DFT results

Sc3CoIn2 (P4/mmm) by GGA-PBEsol → V/N 19.3 Å^3/atom
CsHgBrI2 (100) (P21/m), 7.8 Å thick by LDA → ionization potential 6.03 eV
CdAlSbTe (R3m) by HISS → calculated maximum gap around the Fermi energy 2.152 eV, calculated E_LUMO − E_HOMO 2.152 eV
RbCo3O6, (010) film, about 13 Å thick (on the ordered crystal's own axes), with Rh for the outermost Co by N12 → calculated energy gap 0.00 eV